We ran DD-PBE0 on HSE06 geometries on F incorporated on the O sublattice adjacent to the H interstitial (F_O–H_i) in theta-Al2O3 (charge +1, spin 1/2, on the O site with 3 Al at a mean 1.83 Å, about C1 symmetry, nucleus: O with 3 Al at 1.77 to 1.87 Å, 2.28 Å from the atom with the most spin) (remark: this charge is never the stable one) and found that its ¹⁷O hyperfine coupling (A_xx + A_yy + A_zz)/3 is -34.8 MHz, its ¹⁷O dipolar hyperfine coupling T (A∥ = a_iso + 2T) is -6.12 MHz, its electric quadrupole interaction constant eQV_zz/h of O-17 is 3.31 MHz and its net spin within the atom's Voronoi cell is 0.035 electrons.